Calculated properties

[rev-vdW-DF2] Ta2Al2O2BrCl7 [P1], using the Ta2Ga2O2BrCl7 cell parameters: computed band gap = 0.00 eV
[hybrid DFT (HSE06)] Y6NbSe12 [R-3]: computed band gap = 0.00 eV
[DFT (r2SCAN)] ZrCo2Ge3 [I4/mmm], -3% biaxial strain in the (001) plane, other dimensions held: computed band gap = 0.00 eV
[r2SCAN+rVV10] C2H8ClNOSi [P-1]: computed band gap = 5.52 eV
[r2SCAN+rVV10+SOC] SrRuO3 [P6_3mc], at 15 gigapascals: computed band gap = 0.00 eV; vs measured: SrRuO3 (phase not stated) at ambient pressure: band gap 0 eV (metallic, no gap)
[rVV10] C8H12O4 [P-1]: computed band gap = 3.13 eV
[LDA (VWN)] TiPt2Se6 [C2/m]: computed band gap = 0.00 eV
[r2SCAN0] RbAlS2 [Ama2]: computed band gap = 5.17 eV
[hybrid DFT (HSE06)] Ag2ZnSnSTe3 [Cm], (001) biaxial strain, ε∥ = +2%, ε⊥ = 0: computed band gap = 0.39 eV
[DFT (LDA)] Pb3HgSe4 [P4/mmm]: computed band gap = 0.00 eV
[rev-vdW-DF2] SO2Cl2 [Fdd2], at 4 gigapascals (remark: doubtful: it relaxed to a cell whose proportions differ from the given one's by over 8%): computed band gap = 3.64 eV
[DFT (LDA)] wurtzite ZnSe, under uniaxial strain of -1.5% in the [11-20] direction: computed band gap = 0.97 eV; vs measured: unstrained ZnSe (wurtzite, P63mc): band gap 2.83 eV (300 K)
[HSE06+D3(BJ)] C20H12F2N4O4 [Cc] (remark: doubtful: the cells may differ in a second way, such as a distortion that only some of them made, so their differences needn't come from the stated change): computed band gap = 2.29 eV
[hybrid DFT (HSE06)] Ba6Pd5O15 [R32] (remark: doubtful: a missing or small moment may come from starting with too little spin, or none): computed band gap = 1.27 eV
[HSE06+D3] HfTiS3Se [Pm], (100) biaxial strain, ε∥ = +1.5%, ε⊥ = 0: computed band gap = 0.97 eV
[GW (G0W0 from PBEsol)] C7H6N4Se3 [P-1], using the C7H6N4S3 cell parameters: computed band gap = 2.91 eV
[GAM] Ta5WCo4 [P4/mmm]: computed band gap = 0.00 eV
[HSE06+D3] C4H7BrINS2 [Cc], under uniaxial strain of -4.5% in the [100] direction: computed band gap = 3.66 eV
[MGGAC] CeNi [Cmcm], +1% uniaxial deformation along [010], cell otherwise fixed: computed band gap = 0.00 eV; vs measured: unstrained CeNi (Cmcm): band gap 0 eV (a metal, no gap)
[DSH] SnO [Pca2_1], under uniaxial strain of +1.5% in the [100] direction: computed band gap = 2.45 eV; vs measured: unstrained SnO (P4/nmm): band gap 0.7 eV (indirect, optical absorption)
[M06-2X] Ga4Se3S [P6_3mc], under uniaxial strain of +2.4% in the [1-100] direction: computed band gap = 3.93 eV
[DFT (r2SCAN)] Rb3RhH6 [Fm-3m], at 3 GPa: computed band gap = 3.67 eV
[HISS] Ta2W3Ru4 [P-3m1]: computed band gap = 0.00 eV
[hybrid DFT (HSE06)] Ruddlesden–Popper Sr3Ru2O7 [I4/mmm], strained +3.6% in shear between [110] and [001]: computed band gap = 0.00 eV